PET-OMAD run on tetragonal ZnNa2GeSe4 (space group #121) finished: MLIP-predicted thermal pressure coefficient αK_T at 300 K = 2.46 MPa/K
PBEsol run on orthorhombic ReSr3N4 (space group #42) finished: clean-limit coherence length = 73 nm, twice the first moment of the Eliashberg function α²F(ω) = 560 meV², relative spread of the superconducting gap Δk across the Fermi surface = 84 %, clean-limit London penetration depth = 97 nm, ω_log = 14.8 meV
r2SCAN run on LaRhSi (space group P213) finished: V/N = 21.8 Å³ per atom
r2SCAN run on Al8Zr2N9 (space group P3m1) finished: E_f = -1.55 eV per atom
r2SCAN+D4 run on La2GeI2 (space group R-3m) finished: E_f = -1.51 eV per atom
HSE06 run on cubic ScCuTe2 (space group #227) finished: E_f = -0.84 eV per atom
r2SCAN with independent particles and HSE06's gap run on orthorhombic AlIn3F6 (space group #58) finished: ε∞ (IPA) = 5.69, polarization anisotropy of the absorption onset = 0.74 eV, photovoltaic efficiency limit for an absorber thickness of 500 nm = 21.2 %
r2SCAN run on trigonal BiYI6 (space group #162) finished: theoretical density = 4.57 g/cm³, formation energy ΔEcp relative to the most competing phases = 42 meV/atom, cohesive energy per atom = 2.79 eV per atom
HSE06 run on tetragonal PbBaCl2F2 (space group #99) finished: calculated band gap = 5.10 eV
a learned potential, at 300 K with vibrations, on a structure that the potential relaxed and DFT didn't run on cubic Ir4BaAs12 (space group #204) finished: volume at 300 K from a machine-learned potential including vibrational effects = 18.71 Å³ per atom
r2SCAN+rVV10 run on tetragonal Al4MgSb5 (space group #82) finished: net spin moment = 0.00 Bohr magnetons per atom
r2SCAN run on Y2InH2 (space group I4/mmm) finished: electrical resistivity at 300 K = 23.5 μΩ-cm
r2SCAN run on cubic ZnCuTiLi (space group #216) finished: V/N = 13.8 Å³ per atom
PBEsol run on Al4Ge7Si2As3 (space group P-4m2) finished: calculated band gap = 0.00 eV
r2SCAN, of the electrons alone, at long wavelengths run on trigonal CaAs2O6 (space group #162) finished: optical anisotropy Δn = 0.170, refractive index n = 1.832 [experimental value: refractive index = 1.635 (at 589 nm, greatest principal value)]
r2SCAN+rVV10 run on monoclinic K2Ge3O7 (space group #15) finished: E_f = -1.95 eV per atom